clean (-111) face of ZrO2 in the monoclinic phase, surface Zr atom (bonded to 6 O, and to C of the adsorbate; 0.7 Å below the adsorbate-free surface's top heavy atom; one of 2 alike) beside the adsorbed product of the step ZnEt* → Zn* + Et* (earlier: ZnEt2 dissociates at its bond to Et), coverage 0.75 per nm²
functional: HSE06 ΔSCF on r2SCAN+rVV10 geometries
remark: its lab check passed, but had no case like this; its calibration, in a metal, may not carry over; the product may have lower forms; less sure for a transition metal in a compound
core-level Zr 3d5/2 binding energy (from the vacuum level of the adsorbate-free surface, calibrated to one measured line): 186.24 eV

Si3N4, N primary knock-on atom (PKA), β-Si3N4 structure, on a threefold axis, bonded to 3 Si, 182-atom cell at 0 K, kicked about 3° off the line of one of its bonds, towards that neighbour, 3° from pointing at a bonded neighbour, 87° from the c axis, on a line that passes 0.1 Å from the Si atom 1.7 Å ahead, one trajectory after a recoil of 51.4 eV
functional: r2SCAN molecular dynamics
potential energy over the perfect crystal's (at 293.02 fs): 21.86 eV
potential energy over the perfect crystal's (at 439.25 fs): 17.11 eV